Computed values

AgPS3 in C2/m
functional: r2SCAN+rVV10
reaction energy for loss of solid sulfur: 0.13 eV per S atom
first-step mass loss due to S release: 3.4 %

rhombohedral TlBiS2 in R-3m
functional: DFT-r2SCAN
reaction energy for loss of solid sulfur: 0.84 eV per S atom
first-step mass loss due to S release: 5.0 %

ScInS3 in Fddd
functional: r2SCANh
remark: the crystal is unstable
reaction energy for loss of solid sulfur: 0.383 eV per S atom

triclinic YPS4 in P-1
functional: r2SCAN+rVV10
remark: the crystal is unstable
reaction energy for loss of solid sulfur: 0.50 eV per S atom

tetragonal CuPS3 in P42/mnm
functional: r2SCAN+rVV10
reaction energy for loss of solid sulfur: 0.22 eV per S atom
first-step mass loss due to S release: 8.4 %

triclinic ScPS4 in P-1
functional: r2SCAN+rVV10
reaction energy for loss of solid sulfur: 0.41 eV per S atom
first-step mass loss due to S release: 39.3 %

TlInS2-III in P63/mmc
functional: DFT-r2SCAN
reaction energy for loss of solid sulfur: 1.37 eV per S atom
first-step mass loss due to S release: 2.4 %

monoclinic Mg4SiS6 in Cc
functional: DFT-r2SCAN
remark: the crystal is unstable
reaction energy for loss of solid sulfur: 1.05 eV per S atom

orthorhombic RbCu2VS4 in Ama2
functional: DFT-r2SCAN
reaction energy for loss of solid sulfur: 1.13 eV per S atom
first-step mass loss due to S release: 10.9 %

orthorhombic Cs2TiS3 in Cmcm
functional: DFT-r2SCAN
reaction energy for loss of solid sulfur: 2.01 eV per S atom
first-step mass loss due to S release: 2.8 %

monoclinic YS2 in P21/c
functional: r2SCANh
remark: the crystal is unstable
reaction energy for loss of solid sulfur: -0.13 eV per S atom

orthorhombic TiP2S6 in Fdd2
functional: r2SCAN+rVV10
reaction energy for loss of solid sulfur: 0.41 eV per S atom
first-step mass loss due to S release: 42.4 %

YInS3 in P21/m
functional: r2SCANh
remark: the crystal is unstable
reaction energy for loss of solid sulfur: 0.519 eV per S atom